First-principles data

formula, space group, case, theory, remark, result
α-Al2O3, -, "(V_O–La_Al) defect complex, N↑ − N↓ equivalent to 0 μB at q = 0 and 1 μB at q = -1", HISS, "such barriers missed their lab check, and real ones can be far lower", classical electron capture barrier at charge 0 from the configuration coordinate diagram 0.02 eV; Marcus barrier height for electron trapping at the defect with charge 0 0.03 eV
monoclinic HfO2, P21/c, "Si on Hf's site next to W on Hf's site, net spin 1 μB at charge -1 and 2 μB at charge -2, in a metastable form at charge -2", r2SCAN, "may be a broken-symmetry spin state; such barriers missed their lab check, and real ones can be far lower", classical electron capture barrier at charge -1 from the configuration coordinate diagram 0.12 eV; Marcus barrier height for electron trapping at the defect with charge -1 0.12 eV
wurtzite GaN, P63mc, "Ge on Ga's site next to a vacancy of Ga, net spin 1 μB at charge -1 and 0 μB at charge -2", r2SCAN, "such barriers missed their lab check, and real ones can be far lower", classical electron capture barrier at charge -1 from the configuration coordinate diagram 0.07 eV; Marcus barrier height for electron trapping at the defect with charge -1 0.15 eV; Marcus barrier height for hole trapping at the defect with charge -2 0.56 eV